the SMoSe/SeMoS bilayer of Janus MoSSe in the AbA BcB configuration (biaxially strained by +2%, stacking written from the bottom layer up, anion sites capitalized) was studied in HSE06 on r²SCAN+rVV10 geometries (remark: not checked against measurements), where its splitting of the top two valence bands at K equals 47 meV and its mean electrostatic potential at the upper layer's atoms minus the lower's equals -39.9 mV.